Computed values

With HSE06, we obtain for CrF6Pd (P-1) a κ-weighted median phonon MFP (HSE06, BTE, 300 K) of 28.0 nm and a relative contribution of four-phonon processes to the scattering of heat-carrying modes at room temperature, from the Boltzmann transport equation with HSE06 of 6.5 %.

Calculations on CdCu2S4Si (P-42m) (temperature: 600, bands: hse06, doping: 21) with Boltzmann transport with scattering in proportion to the density of states (r2SCAN's bands fitted to HSE06's, with spin-orbit coupling) yield a thermopower at 600 K for hole doping of 10²¹ cm⁻³ in the DOS scattering model of 7 μV K⁻¹.